With HSE06, we obtain for an aluminum vacancy defect (Vac_Al) in corundum (aluminum(III) oxide) (charge +1, spin 1, about C1 symmetry, nucleus: Al with 6 O at 1.84 to 1.96 Å, 1.91 Å from the atom with the most spin) (remark: the state is in doubt; the isotropic part lacks core polarization) a smallest-magnitude principal value of the ²⁷Al hyperfine tensor of -8.23 MHz, an intermediate-magnitude principal component of A(²⁷Al) of -10.3 MHz and an aluminum-27 A-tensor principal value with the largest magnitude of -10.4 MHz. Calculations on an aluminum interstitial (Al_i) in wurtzite aluminium nitride (charge +2, spin 1/2, about C3v symmetry, nucleus: Al with 3 N at 1.83 Å and 6 Al at 2.41 Å, part of the defect and with the most spin) with HSE06 (remark: this charge is never the stable one; the isotropic part lacks core polarization) yield a smallest-magnitude principal value of the ²⁷Al hyperfine tensor of 982 MHz, an intermediate-magnitude principal component of A(²⁷Al) of 982 MHz and an aluminum-27 A-tensor principal value with the largest magnitude of 1127 MHz.